MgFeF<sub>4</sub> [Cmmm, #65] was studied in r²SCAN+U and HSE06, where its highest polar LO phonon frequency equals 608 cm⁻¹. Within r²SCAN and HSE06, YRuO4 [P21/c] is found to have a highest polar LO phonon frequency of 779 cm⁻¹.